## H–N bond scission in adsorbed NH to give adatoms on Rh(211) precovered with NH at 9.4 nm⁻², simulation cell of 1.07 nm² in the surface plane
harmonic transition-state theory on r2SCAN+rVV10//rev-vdW-DF2 results
remark: the same calculation in rev-vdW-DF2 missed its lab check on clean surfaces' barriers; the layer rearranges into a higher form than its reference, and a lower one may exist; the slab's lower magnetic state isn't used
log10 of the reverse rate constant in s⁻¹ at 300 °C, per site at unit coverages: 8.2

## CO2* → CO* + O* on Ru(10-15) with 8.9 × 10¹⁴ O atoms/cm² present beforehand, simulation cell of 1.35 nm² in the surface plane
harmonic transition-state theory on RPBE//rev-vdW-DF2 results
remark: the layer rearranges into a higher form than its reference, and a lower one may exist; the barrier may be too high, as the path starts above the reactants' lowest state; the search may have missed a lower arrangement of the layer
log10 of the reverse rate constant in s⁻¹ at 300 °C, per site at unit coverages: 5.7

## reaction Ni(cyclo[CCHCHCHCH])(NO)* → Ni(NO)* + cyclo[CCHCHCHCH]* on Ni/Si-terminated NiSi(010) (axes b < a < c)
harmonic transition-state theory on rev-vdW-DF2 results
remark: this method missed its lab check on barriers
log10 of the reverse rate constant in s⁻¹ at 300 °C, per site at unit coverages: 11.3

## reaction IrCp(CO)2* → Ir(cyclo[CCHCHCHCH])(CO)2* + H* on Ir(211)
harmonic transition-state theory on rev-vdW-DF2 results
remark: this method missed its lab check on barriers; an adsorbate's ring lies on the surface, and has nearly left its metal; it probably has a faster way to split
log10 of the reverse rate constant in s⁻¹ at 300 °C, per site at unit coverages: 0.5